Calculated properties

wurtzite AlN co-doped with Ca (16.7% of cation sites) and Zr (16.7% of cation sites), biaxially strained (+1%) (0001) film, single Al$_{32}$Ca$_8$Zr$_8$N$_{48}$ SQS, coherent polarization reversal through the layered hexagonal phase / PBEsol (remark: the same calculation in r2SCAN+rVV10 missed its lab check; real films switch at far lower fields) / intrinsic coercive field from the path's steepest slope (forward) 20.5 MV/cm / intrinsic coercive field from the path's steepest slope (backward) 20.7 MV/cm
theta-Al$_2$O$_3$, defect pair of magnesium substituting for aluminum and silicon substituting for aluminum, lowest-energy configuration for each charge state / DD-r²SCAN (remark: not checked against measurements) / relaxation volume (charge 0) 2.8 Å³ / slope of the formation energy with tensile biaxial strain in the (001) plane (charge 0) -91 meV/% / slope of the formation energy with tensile strain under uniaxial stress along [100] (charge 0) -30 meV/%
amorphous indium gallium oxide with an atomic In:Ga ratio of 2:1, Ga atom (bonded to 5 O; 3.33 Å from the defect) at an O vacancy holding one H (charge +1; as H on metal; the missing O was bonded to 1 In and 2 Ga; nearest metals In at 1.6 Å, Ga at 1.9 Å, Ga at 3.2 Å, In at 3.2 Å and Ga at 3.3 Å) / HSE06 on r²SCAN geometries (remark: such values missed their lab check; a learned potential made the glass; includes a lasting rearrangement of the glass) / quadrupole coupling C_Q of ⁷¹Ga -18.2 MHz
monoclinic HfO$_2$, defect pair of tungsten substituting for hafnium and yttrium substituting for hafnium, charge -1, spin 1, about C1 symmetry, nucleus: O with 2 Hf at 2.04 to 2.10 Å and 1 W at 2.07 Å, 2.07 Å from the atom with the most spin / DD-PBE0 on HSE06 geometries / isotropic ¹⁷O hyperfine coupling a 2.34 MHz / axial ¹⁷O hyperfine coupling b (A∥ = a + 2b) -2.80 MHz / quadrupole coupling eQVzz/h of ¹⁷O -2.92 MHz / net spin on the atom (in its Voronoi cell) 0.082 electrons
amorphous InGaZnO4 with 6.9 OH per nm², Ga atom (in CH3Ga; bonded to C, and to 3 O of the surface) of the adsorbed product of the step O-H* + O-GaMe2* → (O)2GaMe* + CH4 (earlier: GaMe3 binds at O-H and loses Me as CH4), coverage 0.86 per nm² / HSE06 ΔSCF on r²SCAN+rVV10 geometries (remark: not checked against measurements; one small patch, and a learned potential made the glass; the surface is metastable, as it has a lower form; the product may have lower forms) / core-level Ga 2p3/2 binding-energy shift (relative to Ga bonded to 3 C in gaseous GaMe3) -0.84 eV
orthorhombic ZrSi$_2$ (Cmcm), beryllium substituting for zirconium / PBEsol on r²SCAN geometries (remark: not checked against measurements) / solution energy (against bulk Be and bulk Zr) 4.33 eV
amorphous multicomponent oxide with In, Ga and Zn cations in a mole ratio of 1:1:4, In atom (bonded to 5 O; 3.74 Å from the defect) at an O vacancy (charge 0; the missing O was bonded to 1 In and 3 Zn; nearest metals Zn at 1.5 Å, Zn at 1.6 Å, Zn at 1.6 Å, In at 2.4 Å and Zn at 3.6 Å) / LAK on r²SCAN geometries (remark: such values missed their lab check, which had only other elements; a learned potential made the glass) / quadrupole coupling C_Q of ¹¹⁵In 152 MHz
amorphous indium gallium oxide with an atomic In:Ga ratio of 1:5, Ga atom (bonded to 5 O; 1.87 Å from the defect) at an O vacancy (charge +2; the missing O was bonded to 3 Ga; nearest metals Ga at 1.9 Å, Ga at 1.9 Å, Ga at 2.0 Å, Ga at 3.5 Å and Ga at 3.6 Å) / r2SCAN (remark: not checked against measurements; a learned potential made the glass; without the cell's charged background, about 0.2 eV higher per unit of positive charge; with the core hole its sign may differ) / initial-state Ga 1s binding-energy shift (relative to its element's mean in the defect-free film) 0.08 eV / initial-state Ga 1s binding-energy shift (relative to the same atom without the defect) 0.11 eV